Computed values

## NiMn2Co (P4/mmm, #123), on the lattice of CoPt2Ni
DFT (LDA) results
magnetic moment per atom: 1.5 μ_B/atom

## SnNi2Sb (P-6m2, #187)
TPSS results
density of states N(E) averaged over approximately E_F ± 0.4 eV: 0.471 states/eV per atom

## Zn3CdSi2O8 (R-3m, #166)
PET-OMAD-S (machine-learned potential) results
K_0: 188 GPa

## MoHfN2 (P-6, #174)
r2SCAN-L results
theoretical band-gap energy: 0.0 eV